Calculated properties

PBEsol ΔSCF on r2SCAN geometries run on Si, pair made of substitutional Sb and substitutional Se, charge +1, atom: Sb with 3 Si at 2.55 Å, part of the defect (remark: such values missed their lab check, which had only other elements; one k-point can split like atoms by about 0.3 eV) finished: core-level Sb 3d binding-energy shift (relative to Sb on Si's site at charge +1) = -0.84 eV
HSE06 ΔSCF on r2SCAN geometries run on C-type Y2O3, Sb-for-Y substitution, charge 0, on the Y site with 6 O at 2.28 Å, atom: Sb with 6 O at 2.14 to 2.52 Å, part of the defect (remark: such values missed their lab check, which had only other elements) finished: core-level Sb 3d binding-energy shift (relative to Sb on Y's site at charge +2) = -1.46 eV
HSE06 ΔSCF run on overlayer of Al2O3 on (001)-oriented GaSb terminated by gallium atoms, Sb atom (bonded to 4 Ga at 2.65 to 2.70 Å; 2.0 Å into the GaSb from the interface) in a stack (remark: atoms' shifts narrowly missed their lab check; one small model of the interface) finished: core-level Sb 3d binding-energy shift (relative to the mean line inside the GaSb) = 0.17 eV
HSE06 ΔSCF on r2SCAN geometries run on hafnon (HfSiO4), Sb-for-Hf substitution, charge -1, atom: Sb with 8 O at 2.24 to 2.42 Å, part of the defect (remark: such values missed their lab check, which had only other elements) finished: core-level Sb 3d binding-energy shift (relative to Sb on Hf's site at charge +1) = -2.88 eV
PBEsol ΔSCF on r2SCAN geometries run on zinc-blende BAs, Sb-for-B substitution, charge 0, atom: Sb with 4 As at 2.51 to 2.66 Å, part of the defect (remark: such values missed their lab check, which had only other elements) finished: core-level Sb 3d binding-energy shift (relative to Sb on B's site at charge +2) = -1.76 eV
PBEsol ΔSCF on r2SCAN geometries run on GaAs, Sb-for-Ga substitution, charge 0, atom: Sb with 4 As at 2.69 to 2.74 Å, part of the defect (remark: such values missed their lab check, which had only other elements; one k-point can split like atoms by about 0.3 eV; less sure, as charge may have moved towards the hole) finished: core-level Sb 3d binding-energy shift (relative to Sb on Ga's site at charge +2) = -1.47 eV
HSE06 ΔSCF on r2SCAN geometries run on wurtzite ZnO [P63mc], Sb on Zn's site, charge +1, atom: Sb with 4 O at 2.04 to 2.13 Å, part of the defect (remark: such values missed their lab check, which had only other elements) finished: core-level Sb 3d binding-energy shift (relative to Sb on Zn's site at charge +3) = -1.97 eV
HSE06 ΔSCF on r2SCAN geometries run on rutile SnO2 [P42/mnm], Ga on Sn's site next to Sb on Sn's site, charge 0, atom: Sb with 6 O at 1.98 to 2.03 Å, part of the defect (remark: such values missed their lab check, which had only other elements) finished: core-level Sb 3d binding-energy shift (relative to Sb on Sn's site at charge +1) = -0.47 eV
PBEsol ΔSCF on r2SCAN geometries run on β-Ga2O3, Sb-for-Ga substitution, charge 0, on the Ga site with 6 O at 1.94 to 2.07 Å, atom: Sb with 6 O at 2.12 to 2.37 Å, part of the defect (remark: such values missed their lab check, which had only other elements) finished: core-level Sb 3d binding-energy shift (relative to Sb on Ga's site at charge +2) = -2.35 eV
r2SCAN ΔSCF run on alpha-Al2O3 [R-3c], Sb-for-Al substitution, charge -2, atom: Sb with 3 O at 2.10 Å, part of the defect (remark: such values missed their lab check, which had only other elements) finished: core-level Sb 3d binding-energy shift (relative to Sb on Al's site at charge +2) = -5.98 eV, initial-state part of the Sb 3d shift (relative to Sb on Al's site at charge +2) = -5.79 eV, final-state (screening) part of the Sb 3d shift (relative to Sb on Al's site at charge +2) = -0.19 eV
r2SCAN ΔSCF run on Ge, pair made of substitutional C and substitutional Sb, at the measured lattice, charge +1, atom: Sb with 1 C at 2.27 Å and 3 Ge at 2.67 Å, part of the defect (remark: such values missed their lab check, which had only other elements; one k-point can split like atoms by about 0.3 eV) finished: core-level Sb 3d binding-energy shift (relative to Sb on Ge's site at charge +1) = 0.27 eV, initial-state part of the Sb 3d shift (relative to Sb on Ge's site at charge +1) = 0.29 eV, final-state (screening) part of the Sb 3d shift (relative to Sb on Ge's site at charge +1) = -0.02 eV